Simulation summary

Ag3Al5 (space group P2/m, monoclinic), neutral aluminum self-interstitial, in the silver-rich limit, using a cell of 32 atoms; r²SCAN+SOC (remark: doubtful: it includes the strain energy of another functional's geometry); defect formation enthalpy ΔH_f 2.62 eV
AgSbS2 (space group P4mm), (100) surface, 5.5 Å film; DFT-r2SCAN; surface formation energy 0.14 J/m^2
Sr5Ga2 (100) (space group C2/c, monoclinic), slab thickness = 9.0 Å; optB88-vdW (remark: doubtful); electron work function 2.47 eV
FeZn2 (001) (space group Cmcm, orthorhombic), slab thickness = 10.5 Å; r²SCAN+rVV10; mean density of states in a window of roughly ±0.2 eV centred on E_F 0.469 states/eV per atom; highest spin moment of any atom 3.009 μB
PtPd2Ni4 (11-20) (space group R3m, rhombohedral), slab thickness = 5.3 Å; DFT-r2SCAN; mean density of states in a window of roughly ±0.2 eV centred on E_F 0.652 states/eV per atom; spin polarization P close to the Fermi level -57.37 %; highest spin moment of any atom 1.202 μB
Mg2AuZn3 (space group R-3m), Cd substituting for Mg, 1 in 8; optPBE-vdW (remark: doubtful: it includes the strain energy of another functional's geometry); ΔE_sub 0.49 eV
Sr3PbTe4 (110) (space group P4/mmm, tetragonal), slab thickness = 16.4 Å; r²SCAN+rVV10; ionisation energy 4.72 eV
WRh2Cu (space group I4/mmm), (100) surface, 3.9 Å film; DFT-PBEsol; electron work function 5.09 eV